RPBE run on H diffusion along the Σ5 (001) twist grain boundary in bcc Mo (remark: the same calculation in r2SCAN missed its lab check) finished: energy of H in the substitutional position above its ground-state configuration there = 1.41 eV, interstitial H energy relative to the most stable H site there = 0.00 eV
LAK on r2SCAN geometries run on amorphous multicomponent oxide with In, Ga and Zn cations in a mole ratio of 3:1:1, O atom (bonded to 2 In and 1 Ga; 3.11 Å from the defect) at an O vacancy holding one H (charge -1; as H on metal; the missing O was bonded to 2 In and 2 Zn; nearest metals Zn at 1.8 Å, Zn at 1.9 Å, In at 2.1 Å, In at 2.6 Å and Zn at 3.7 Å) (remark: such values missed their lab check; a learned potential made the glass; it may ionize in a larger cell; metals trap two of the electrons, and in HSE06 such forms are almost never as stable as charge +1) finished: C_Q(¹⁷O) = 3.66 MHz
hybrid DFT (HSE06) run on rutile TiO2 in #136, vacant Ti site, net magnetization 1 μB (q = -1), 0 μB (q = -2), metastable geometry for q = -2 (remark: one charge is never the lowest (negative U); depends on the cell's size; such values missed their lab check) finished: structural relaxation energy of the q = -1 state from the atomic positions of the q = -2 state = 1.57 eV, dimensionless Huang–Rhys coupling constant S for the defect relaxing in charge state -1 from its charge -2 geometry = 46, effective vibrational energy ħΩ of the charge -1 state along the -1/-2 configuration coordinate = 30 meV, structural relaxation energy of the q = -2 state from the atomic positions of the q = -1 state = 1.55 eV, dimensionless Huang–Rhys coupling constant S for the defect relaxing in charge state -2 from its charge -1 geometry = 38, effective vibrational energy ħΩ of the charge -2 state along the -1/-2 configuration coordinate = 37 meV
DFT (PBEsol) run on bare InP(110) surface, band of the Hf-Cl stretch of Cl bonded to Hf (one mode per cell) at the reacting site after the step HfCl4 → HfCl3* + Cl*, 1.5 nm² per periodic cell (remark: the product may have lower forms) finished: mean length of the bonds involved in the stretch = 2.280 Å
LAK on r2SCAN geometries run on GaAlAs2 (P-4m2) with Se on 3.12% of the As sites (6.8×10²⁰ cm⁻³), ordered alloy, periodic array of neutral dopants, at the undoped r2SCAN lattice, no spin-orbit coupling (remark: the same calculation in HSE06 missed its lab check) finished: electron optical mass parallel to c for the rigid-band host at equal carrier concentration = 0.395 m₀, rigid-band optical mass m*_opt perpendicular to c of the undoped crystal at matched electron density = 0.337 m₀
DFT (r2SCAN) run on InAs in F-43m, under a constant hydrostatic tension of 2 GPa, in tension along [100], other stresses relaxed, stress and strain counted from the hydrostatic state finished: true tensile stress at 15% strain = 8.51 GPa, true tensile stress at 17.5% strain = 9.84 GPa, true tensile stress at 20% strain = 11.0 GPa, true tensile stress at 22.5% strain = 12.0 GPa, true tensile stress at 25% strain = 12.8 GPa, true tensile stress at 27.5% strain = 13.4 GPa
hybrid DFT (HSE06) run on an As dangling bond (backed by one As, one Ga and one In) near the interface of Al2O3 on As-terminated In0.5Ga0.5As(001), 1.4 Å into the In0.5Ga0.5As from interface 2, the lower As-terminated (001) face of In0.5Ga0.5As against Al2O3, total charge 0, reaction: among the atoms of As• + H2S, a step that forms As-S (remark: one path at one site in one model; a more direct path may be much lower; a doubtful saddle; no saddle lies above both ends; not checked against measurements) finished: ΔE_TS vs. DB⁰ + H2S(g) = 0.07 eV
HSE06 on r2SCAN geometries (VASP) run on cubic AlN in #216, O_N at the (111) intrinsic stacking fault, defect charge of +1 (remark: not checked against measurements; uncertain by about 0.02 eV from the potential step across the fault) finished: dopant segregation energy at the site closest to the fault plane, taken from the side of the polar fault with the lower dopant energy, negative values meaning segregation is favored = 0.318 eV, dopant segregation energy at the most favorable site near the fault, taken from the side of the polar fault with the lower dopant energy, negative values meaning segregation is favored = -0.004 eV
PBEsol ΔSCF on r2SCAN+rVV10 geometries run on bare GaAs(110) surface, C atom (bonded to H and 2 C) of intact adsorbed hexafluoroacetylacetone (enol), surface coverage 0.74 nm⁻² (remark: not checked against measurements) finished: C 1s core-level shift (CLS) referenced to C bonded to H and 2 C atoms in gas-phase hexafluoroacetylacetone (Hhfac) = -2.78 eV
RPBE run on migration of Co atoms through the bulk ruthenium lattice (remark: the same calculation in r2SCAN missed its lab check) finished: E_m(Co_Ru–V_Ru) = 1.95 eV
PBEsol ΔSCF on r2SCAN+rVV10 geometries run on bare β-Si3N4(0001), O atom (in C5MoO5; bonded to C, and to Si of the surface; O-C 1.27 Å, O-surface Si 1.84 Å) of reacted Mo(CO)6 (split into C5MoO5 (on N and Si) and CO (on N and Si)), coverage 0.67 per nm² (remark: its lab check passed, but had no case like this; the surface is metastable, as it has a lower form; other products may be lower) finished: O 1s BE (vs. E_vac of the adsorbate-free surface, one-point calibration to experiment) = 538.38 eV
ωB97X-D3(BJ) run on gas-phase reaction of RhCl(CO)2 with SiHCl3 giving the oxidative-addition product RhH(SiCl3)Cl(CO)2 finished: Si–H distance in the product (broken bond) = 2.02 Å, Mayer bond order of the broken Si-H bond in the product = 0.21, newly formed Rh–Si bond distance in the product = 2.26 Å, Mayer bond order of the product's new rhodium–silicon bond = 1.02, newly formed Rh–H bond distance in the product = 1.56 Å, Mayer bond order of the product's new rhodium–hydrogen bond = 0.75
PBEsol on r2SCAN+rVV10 geometries run on shorted FeCAP made of (001)-oriented Pca21 ZrO2 and Mo(110) electrodes, 8-cation-plane slab, molybdenum in the bcc structure strained in plane to fit the ferroelectric, abrupt interfaces, no domain walls, polarization taken relative to the cubic CaF2-type phase (remark: the same calculation in r2SCAN+rVV10 missed its lab check; includes any change in the interface's bonding) finished: change in electron Schottky barrier height on polarization reversal (P away from minus toward the electrode) = 0.02 eV
RPBE//rev-vdW-DF2 run on atomic Si adsorbed on Ni-terminated δ-Ni2Si(100) (axes b < a < c) precovered with 15.3 Si per nm², slab cell with a surface area of 1.05 nm² (remark: the same calculation in rev-vdW-DF2 missed its lab check on clean surfaces) finished: formation energy relative to SiH4(g) and H2(g) = 0.35 eV
harmonic transition-state theory on optB88-vdW//rev-vdW-DF2 run on reaction C2H2* → 2 CH* on Si/Ti-terminated C54-TiSi2(131) (axes a < b < c) (remark: the same calculation in rev-vdW-DF2 missed its lab check on barriers) finished: log₁₀ of the forward rate constant k_f (s⁻¹) at 200 °C = 2.1, log₁₀ of the forward rate constant k_f (s⁻¹) at 300 °C = 4.0, log₁₀ of the forward rate constant k_f (s⁻¹) at 400 °C = 5.4, log10 of the backward rate constant in site⁻¹ s⁻¹ at 300 °C and unit coverages = 2.0, log10 of the reaction probability per gas-surface collision at 300 °C = 0.0
r2SCAN+rVV10 run on hydroxylated monoclinic ZrO2(-111), with 4.5 bridging OH per nm², reaction O-H* + Si2Cl6 → O-Si(SiCl3)Cl2* + HCl (first ligand exchange; SiCl3 = trichlorosilyl), A_cell = 1.33 nm² (remark: the saddle covers only part of the step) finished: theoretical transition-state bandgap of the thin slab with surface states included = 3.21 eV